Computed values

cyclo[CCHCHCHCH] adsorbed on Si-terminated NiSi2(111) precovered with 15.6 Si per nm², 1.15 nm² cell / r2SCAN+rVV10//rev-vdW-DF2 (remark: the same calculation in rev-vdW-DF2 missed its lab check on clean surfaces; the surface itself rearranges; the layer rearranges into a lower form than its reference) / E_f (vs. CH₄(g), H₂(g)): 5.94 eV
gaseous Al(acac)3, name: tris(acetylacetonato)aluminium / binary-encounter-Bethe (BEB) theory on G0W0 levels//ωB97X-D3(BJ) (remark: not checked against measurements) / electron ionization (EI) cross-section peak energy: 78 eV
AlClI₂* → AlI₂* + Cl* on the Al-terminated NiAl(100) surface / RPBE//rev-vdW-DF2 / activation barrier relative to the adsorbed reactant: 0.56 eV / saddle-point energy with respect to the gaseous reactant: -1.49 eV
HfZrO₄ (Pc, #7), C_{O}, on the O site with 2 Hf + 2 Zr neighbours at a mean 2.19 Å, net spin 0 μB at charge +2 and 1 μB at charge +1, in a metastable form at charge +2 / DD-r2SCAN (remark: one charge is never the lowest (negative U)) / (2+/1+) double donor level above the valence band: 3.03 eV / (2+/1+) double donor level below the conduction band: 3.30 eV
gaseous Si(allyl)(OMe)3, name: (allyl)trimethoxysilane / binary-encounter-Bethe (BEB) theory on G0W0 levels//ωB97X-D3(BJ) (remark: not checked against measurements) / k_ion (Maxwellian electrons, k_BT = 2 eV): 4.6e-16 m³/s / k_ion (Maxwellian electrons, k_BT = 3 eV): 4.1e-15 m³/s / k_ion (Maxwellian electrons, k_BT = 5 eV): 2.9e-14 m³/s / k_ion (Maxwellian electrons, k_BT = 10 eV): 1.6e-13 m³/s
bare monoclinic HfO2(-111), N atom (in C6H4N3; bonded to C and N, and to Hf of the surface) of reacted benzotriazole (split into C6H4N3 (on Hf) and H (on O)), coverage 0.76 per nm² / r2SCAN ΔSCF on r2SCAN+rVV10 geometries (remark: not checked against measurements; other products may be lower) / core-level N 1s binding-energy shift (relative to N bonded to N and C in gaseous benzotriazole): -0.77 eV / initial-state part of the N 1s shift (relative to N bonded to N and C in gaseous benzotriazole): 0.86 eV / final-state (screening) part of the N 1s shift (relative to N bonded to N and C in gaseous benzotriazole): -1.63 eV
α-cristobalite SiO2(101) with 4.9 single silanols per nm², band of the O-H stretch of weakly hydrogen-bonded OH bonded to Si (the higher in wavenumber of 2 such; 2 modes per cell) at the reacting site before the step Sn-O-H* + HfCl4 → Sn-O-HfCl3* + HCl (earlier: SnCl4 binds at O-H and loses Cl as HCl, then H2O replaces the grafted group's Cl with OH, releasing HCl (three times)), 1.6 nm² cell / GGA-PBEsol / average length of the stretching bonds: 0.978 angstrom
Ti2AlC (P63/mmc), Pd on C's site / optB86b-vdW on r2SCAN geometries (remark: not checked against measurements) / Pd impurity formation energy, referenced to bulk Pd and diamond: 5.70 eV